{"formula": "Hf2Zr3BN4", "sg": "C2/m", "xc": "SCAN", "remark": "doubtful: it includes the strain energy of another functional's geometry", "energy of mixing from Hf5BN4 and Zr5BN4 in the I4/m structure [meV/atom]": 2.289}